{"formula": "tetragonal (P42/nmc) Hf₀.₅Zr₀.₅O₂ co-doped with Gd on 12.5% and Ce on 6.25% of the cation sites, with compensating vacancies on 3.12% of the O sites", "case": "zero stress, one Hf₁₃Zr₁₃Gd₄Ce₂O₆₂ special quasirandom structure (SQS)", "xc": "r²SCAN+rVV10", "remark": "the tetragonal cell is distorted, and is tetragonal only on average; nearer to cubic than to tetragonal", "mean Bader charge on Gd atoms [e]": 2.22, "mean Bader charge on Hf atoms [e]": 2.72, "mean Bader charge on Zr atoms [e]": 2.69, "mean Bader charge on Ce atoms [e]": 2.39, "mean Bader charge on O atoms [e]": -1.36}
{"formula": "monoclinic (P21/c) Hf0.5Zr0.5O2 with Gd on 6.25% of the cation sites, Si on 3.12% of the cation sites and compensating vacancies on 1.56% of the O sites", "case": "stress-free, one quasi-random Zr15Hf14Gd2SiO63 cell", "xc": "r²SCAN+rVV10", "mean Bader charge on Gd atoms [e]": 2.20, "mean Bader charge on Hf atoms [e]": 2.72, "mean Bader charge on Zr atoms [e]": 2.68, "mean Bader charge on Si atoms [e]": 3.31, "mean Bader charge on O atoms [e]": -1.36}
{"formula": "Hf₀.₅Zr₀.₅O₂ (polar orthorhombic Pca2₁) doped with Gd on 18.8% of the cation sublattice and charge-balanced by vacancies on 4.69% of O sites", "case": "zero stress, one Hf₁₃Zr₁₃Gd₆O₆₁ special quasirandom structure (SQS)", "xc": "r²SCAN+rVV10", "remark": "the polar phase is strongly distorted; a more distorted form of the stress-free polar phase is lower", "mean Bader charge on Gd atoms [e]": 2.20, "mean Bader charge on Hf atoms [e]": 2.72, "mean Bader charge on Zr atoms [e]": 2.67, "mean Bader charge on O atoms [e]": -1.37}
{"formula": "Hf₀.₅Zr₀.₅O₂ (polar orthorhombic Pca2₁) doped with Gd on 6.25% of the cation sublattice and charge-balanced by vacancies on 1.56% of O sites", "case": "lattice-matched to the polar phase's (001) plane under -2% biaxial strain, own minimum-energy orientation, cation disorder from a single Hf₁₅Zr₁₅Gd₂O₆₃ SQS", "xc": "r²SCAN+rVV10", "mean Bader charge on Gd atoms [e]": 2.19, "mean Bader charge on Hf atoms [e]": 2.73, "mean Bader charge on Zr atoms [e]": 2.68, "mean Bader charge on O atoms [e]": -1.36}
{"formula": "tetragonal (P42/nmc) ZrO₂ co-doped with Gd on 12.5% and Ce on 6.25% of the cation sites, with compensating vacancies on 3.12% of the O sites", "case": "zero stress, one Zr₂₆Gd₄Ce₂O₆₂ special quasirandom structure (SQS)", "xc": "r²SCAN+rVV10", "mean Bader charge on Gd atoms [e]": 2.22, "mean Bader charge on Zr atoms [e]": 2.69, "mean Bader charge on Ce atoms [e]": 2.41, "mean Bader charge on O atoms [e]": -1.35}
{"formula": "HfO₂ in the monoclinic P21/c phase with cation-site fractions of 6.25% Gd and 6.25% Sc and a compensating O-site vacancy fraction of 3.12%", "case": "zero stress, one Hf₂₈Gd₂Sc₂O₆₂ special quasirandom structure (SQS)", "xc": "r²SCAN+rVV10", "mean Bader charge on Gd atoms [e]": 2.21, "mean Bader charge on Hf atoms [e]": 2.72, "mean Bader charge on Sc atoms [e]": 2.11, "mean Bader charge on O atoms [e]": -1.37}
{"formula": "Hf₀.₅Zr₀.₅O₂ in the monoclinic P21/c phase with cation-site fractions of 6.25% Gd and 6.25% Sc and a compensating O-site vacancy fraction of 3.12%", "case": "zero stress, one Hf₁₄Zr₁₄Gd₂Sc₂O₆₂ special quasirandom structure (SQS)", "xc": "r²SCAN+rVV10", "mean Bader charge on Gd atoms [e]": 2.19, "mean Bader charge on Hf atoms [e]": 2.71, "mean Bader charge on Zr atoms [e]": 2.67, "mean Bader charge on Sc atoms [e]": 2.12, "mean Bader charge on O atoms [e]": -1.36}
{"formula": "tetragonal (P42/nmc) phase of ZrO₂ doped with Gd on 12.5% of cation sites, with 3.12% of the O sites vacant for charge compensation", "case": "lattice-matched to the polar phase's (111) plane under -2% biaxial strain, own minimum-energy orientation, cation disorder from a single Zr₂₈Gd₄O₆₂ SQS", "xc": "r²SCAN+rVV10", "remark": "the tetragonal cell is distorted, and is tetragonal only on average", "mean Bader charge on Gd atoms [e]": 2.22, "mean Bader charge on Zr atoms [e]": 2.69, "mean Bader charge on O atoms [e]": -1.36}
{"formula": "monoclinic P21/c ZrO₂ with 6.25% cation-site Gd doping and 1.56% of O sites vacant for charge compensation", "case": "lattice-matched to the polar phase's (001) plane under -2% biaxial strain, own minimum-energy orientation, cation disorder from a single Zr₃₀Gd₂O₆₃ SQS", "xc": "r²SCAN+rVV10", "mean Bader charge on Gd atoms [e]": 2.19, "mean Bader charge on Zr atoms [e]": 2.67, "mean Bader charge on O atoms [e]": -1.34}
{"formula": "HfO₂ (polar orthorhombic Pca2₁) doped with Gd on 6.25% of the cation sublattice and charge-balanced by vacancies on 1.56% of O sites", "case": "(111) film, equibiaxial strain -3%, one SQS realization, cell contents Hf₃₀Gd₂O₆₃", "xc": "r²SCAN+rVV10", "mean Bader charge on Gd atoms [e]": 2.19, "mean Bader charge on Hf atoms [e]": 2.72, "mean Bader charge on O atoms [e]": -1.36}
{"formula": "polar o-Hf₀.₅Zr₀.₅O₂ co-doped on the cation sublattice with Gd (12.5%) and Nb (12.5%)", "case": "zero stress, one Hf₁₂Zr₁₂Gd₄Nb₄O₆₄ special quasirandom structure (SQS)", "xc": "r²SCAN+rVV10", "mean Bader charge on Gd atoms [e]": 2.20, "mean Bader charge on Hf atoms [e]": 2.73, "mean Bader charge on Zr atoms [e]": 2.69, "mean Bader charge on Nb atoms [e]": 2.87, "mean Bader charge on O atoms [e]": -1.33}
{"formula": "gadolinium- and fluorine-doped tetragonal Hf₀.₅Zr₀.₅O₂ (space group P42/nmc) with Gd on 3.12% of the cation sites and F on 1.56% of the anion sites", "case": "zero stress, one Zr₁₆Hf₁₅GdO₆₃F special quasirandom structure (SQS)", "xc": "r²SCAN+rVV10", "mean Bader charge on Gd atoms [e]": 2.23, "mean Bader charge on Hf atoms [e]": 2.74, "mean Bader charge on Zr atoms [e]": 2.70, "mean Bader charge on O atoms [e]": -1.36, "mean Bader charge on F atoms [e]": -0.82}
{"formula": "antipolar Pbca ZrO₂ co-doped with 6.25% Gd and 6.25% Sc on the cation sublattice and charge-compensated by 3.12% vacancies on the O sublattice", "case": "zero stress, one Zr₂₈Gd₂Sc₂O₆₂ special quasirandom structure (SQS)", "xc": "r²SCAN+rVV10", "mean Bader charge on Gd atoms [e]": 2.21, "mean Bader charge on Zr atoms [e]": 2.68, "mean Bader charge on Sc atoms [e]": 2.12, "mean Bader charge on O atoms [e]": -1.35}
{"formula": "Gd,Ce-codoped polar orthorhombic (Pca2_1) ZrO₂ with Gd on 6.25% and Ce on 3.12% of the cation sites and compensating vacancies on 1.56% of the O sites", "case": "zero stress, one Zr₂₉Gd₂CeO₆₃ special quasirandom structure (SQS)", "xc": "r²SCAN+rVV10", "mean Bader charge on Gd atoms [e]": 2.21, "mean Bader charge on Zr atoms [e]": 2.69, "mean Bader charge on Ce atoms [e]": 2.37, "mean Bader charge on O atoms [e]": -1.34}
{"formula": "polar o-ZrO₂ co-doped on the cation sublattice with Gd (12.5%) and Ta (12.5%)", "case": "zero stress, one Zr₂₄Gd₄Ta₄O₆₄ special quasirandom structure (SQS)", "xc": "r²SCAN+rVV10", "mean Bader charge on Gd atoms [e]": 2.21, "mean Bader charge on Zr atoms [e]": 2.69, "mean Bader charge on Ta atoms [e]": 3.03, "mean Bader charge on O atoms [e]": -1.33}
{"formula": "tetragonal (P42/nmc) ZrO₂ co-doped with Gd on 6.25% and Si on 3.12% of the cation sites, with compensating vacancies on 1.56% of the O sites", "case": "zero stress, one Zr₂₉Gd₂SiO₆₃ special quasirandom structure (SQS)", "xc": "r²SCAN+rVV10", "mean Bader charge on Gd atoms [e]": 2.23, "mean Bader charge on Zr atoms [e]": 2.69, "mean Bader charge on Si atoms [e]": 3.31, "mean Bader charge on O atoms [e]": -1.36}
{"formula": "HfO₂ (polar orthorhombic Pca2₁) doped with Gd on 12.5% of the cation sublattice and charge-balanced by vacancies on 3.12% of O sites", "case": "(111) film, equibiaxial strain -2%, one SQS realization, cell contents Hf₂₈Gd₄O₆₂", "xc": "r²SCAN+rVV10", "mean Bader charge on Gd atoms [e]": 2.20, "mean Bader charge on Hf atoms [e]": 2.72, "mean Bader charge on O atoms [e]": -1.37}